Computed values

Calculations on Cu3Mn2O8 [P-1] with HSE06 hybrid DFT yield a calculated E_gap of 2.6 eV.